Calculated properties

O3-based thermal ALD of ruthenium from [Ru(η⁶-p-cymene)(η⁴-1,3-cyclohexadiene)] on Ru(10-15), doses: 10 Pa for 2 s then 100 Pa for 10 s, with 5 s purges, chd: 1,3-cyclohexadiene, cymene: p-cymene; a mean-field microkinetic model on r²SCAN+rVV10//rev-vdW-DF2 (worse than guessing on published processes) (remark: this model missed its lab check; every site acts as a step edge in the model; the precursor already loosens a ligand as it lands; the model has no sink for the precursor's carbon, so any that stays limits growth; saturation is unsure, as dense layers rebuild the surface; self-limited growth); net Ru growth per cycle (400 °C) 3.9 atoms/nm²